DFT results

We ran PBEsol on HSE06 geometries on an Al–Sc defect pair (Al_Zr–Sc_Hf) in HfZrO₄ in Pc (polar orthorhombic phase, Hf and Zr in alternate (001) planes, charge -1, spin 1/2, about C1 symmetry, nucleus: Zr with 7 O at 2.03 to 2.31 Å, 4.72 Å from the atom with the most spin) (remark: this charge is never the stable one) and found that its e²qQ/h (⁹¹Zr) is 24.1 MHz and its net spin within the atom's Voronoi cell is 0.001 electrons. We ran r2SCAN on HSE06 geometries on a C–C defect pair (C_O–C_O) in monoclinic ZrO₂ in P2₁/c (charge +1, spin 1/2, on the O site with 3 Zr at a mean 2.09 Å and the O site with 3 Zr at a mean 2.09 Å, about C1 symmetry, nucleus: Zr with 6 O at 2.04 to 2.29 Å and 1 C at 2.36 Å, 3.27 Å from the atom with the most spin) (remark: not checked against measurements) and found that its e²qQ/h (⁹¹Zr) is -26.6 MHz. We ran DD-PBE0 on HSE06 geometries on a P–vacancy defect pair (P_Si–Vac_Si) in ZrSiO₄ in I4₁/amd (charge 0, spin 1/2, about Cs symmetry, nucleus: Zr with 8 O at 2.11 to 2.27 Å, 4.83 Å from the atom with the most spin) and found that its e²qQ/h (⁹¹Zr) is -14.5 MHz and its net spin within the atom's Voronoi cell is -0.001 electrons.